Computed values

Formula, Space group, Case, Theory, Remark, Substitution energy [eV]
NiBiTe, P3m1, "P substituting for Bi, 1 in 9", DFT (PBEsol), -, 0.25
Mg3La4, "Cmmm, no. 65", "cadmium substituting for magnesium (CdMg), sublattice concentration 1/12", DFT-LDA, doubtful: it includes the strain energy of another functional's geometry, -0.50
Mg3Y2Si3N8, "Pm, no. 6", "aluminum substituting for silicon (AlSi) (site 2 of 2), sublattice concentration 1/6", DFT (PBEsol), -, 1.44
Zr3Ta4C7, "C2/m, no. 12", "titanium substituting for zirconium (TiZr) (site 1 of 2), sublattice concentration 1/9", PET-OMAD-S (machine-learned potential), -, 0.29
Au12Ge, "Im-3, no. 204", "gallium substituting for gold (GaAu), sublattice concentration 1/24", PET-OMat-S (machine-learned potential), -, -0.46
TiSi2-type RuAl2, -, "magnesium substituting for aluminum (MgAl), sublattice concentration 1/16", r2SCAN+SOC, -, 1.60
C15 TiCo2, -, "zinc substituting for titanium (ZnTi), sublattice concentration 1/8", PET-OMat-S (machine-learned potential), -, 0.86
Ta2GaC MAX phase, "P63/mmc, no. 194", "silicon substituting for carbon (SiC), sublattice concentration 1/8", r2SCAN meta-GGA, -, 4.08
Ag2HgSiS2Se2, "C2, no. 5", "arsenic substituting for selenium (AsSe), sublattice concentration 1/8", HSE06 hybrid DFT, doubtful: it includes the strain energy of another functional's geometry, 1.57
YCuAl, "P31m, no. 157", "lead substituting for aluminum (PbAl), sublattice concentration 1/9", MACE-MPA-0 (machine-learned potential), -, 0.50
MgAuAg3, "C2/c, no. 15", "aluminum substituting for magnesium (AlMg), sublattice concentration 1/6", r2SCAN meta-GGA, -, 0.55
Ca3Ni2Sn4, "C2/m, no. 12", "antimony substituting for tin (SbSn) (9-fold site), sublattice concentration 1/16", r2SCAN meta-GGA, -, -0.41
Ga3AlN3P, "Pm, no. 6", "silicon substituting for gallium (SiGa) (site 1 of 3), sublattice concentration 1/12", DFT (PBEsol), -, 0.26
Zr3GeO8, "I-42m, no. 121", "platinum substituting for zirconium (PtZr) (4-fold site), sublattice concentration 1/12", HSE06 hybrid DFT, -, 10.60
Pt2B, P63/mmc, "Br substituting for B, 1 in 8", r2SCAN meta-GGA, -, 4.26
La2IrPt3Ga4, "C222, no. 21", "lead substituting for gallium (PbGa) (site 2 of 3), sublattice concentration 1/12", PET-OMAD-S (machine-learned potential), -, 1.15
ordered Mg0.75Hg0.25Te, "P-43m, no. 215", "bromine substituting for tellurium (BrTe), sublattice concentration 1/16", HSE06 hybrid DFT, -, 0.30
BaSr2Cu, "R3m, no. 160", "lanthanum substituting for strontium (LaSr) (site 2 of 2), sublattice concentration 1/14", r2SCAN+SOC, -, 0.14
TaNbC2, P-6m2, "N substituting for C (next to 3 Nb and 2 Ta), 1 in 16", r2SCAN meta-GGA, -, -1.09
RhIn5, "I4/mcm, no. 140", "lead substituting for indium (PbIn) (10-fold site), sublattice concentration 1/20", r2SCAN meta-GGA, -, 0.57
NaBa4B3N6, "Im-3m, no. 229", "phosphorus substituting for nitrogen (PN), sublattice concentration 1/12", MACE-MPA-0 (machine-learned potential), -, 1.42
ZrSn3Se8, "P2/m, no. 10", "aluminum substituting for tin (AlSn) (site 1 of 2), sublattice concentration 1/9", HSE06+D3(BJ), doubtful: it includes the strain energy of another functional's geometry, -0.25
Ca2PdAu3In2, P3m1, "Na substituting for Ca (14-fold site), 1 in 8", PET-MAD-S 1.6 (machine-learned potential), -, 1.46
Mg2GeSiN4, "Pmn21, no. 31", "iron substituting for silicon (FeSi), sublattice concentration 1/4", r2SCAN+rVV10, -, 4.59
enargite-type Cu3SbS4, -, "sodium substituting for antimony (NaSb), sublattice concentration 1/4", HSE06 hybrid DFT, doubtful: it includes the strain energy of another functional's geometry, 2.15
HfNbCr4, "F-43m, no. 216", "cobalt substituting for chromium (CoCr), sublattice concentration 1/16", HSE06 hybrid DFT, -, -0.01
ZrTi2SnS8, "P2/m, no. 10", "antimony substituting for tin (SbSn), sublattice concentration 1/4", rVV10, -, 0.56
Ca2SnO4, "Pbam, no. 55", "platinum substituting for tin (PtSn), sublattice concentration 1/4", PET-OMat-S (machine-learned potential), -, 3.39
K5CuSb2, "R-3m, no. 166", "nickel substituting for copper (NiCu), sublattice concentration 1/4", r2SCAN meta-GGA, "doubtful: the run may have ended in a false, metastable or unconverged electronic or spin state", 0.80
Zr10Si7, "P-31m, no. 162", "arsenic substituting for silicon (AsSi) (6-fold site), sublattice concentration 1/21", BEEF-vdW, doubtful: it includes the strain energy of another functional's geometry, -1.06
LiNbO3-type ZnGeO3, "R3c, no. 161", "rhodium substituting for germanium (RhGe), sublattice concentration 1/8", HSE06 hybrid DFT, -, 3.17
Fe2Si, "P-3m1, no. 164", "indium substituting for silicon (InSi), sublattice concentration 1/12", PET-OMat-S (machine-learned potential), -, 2.92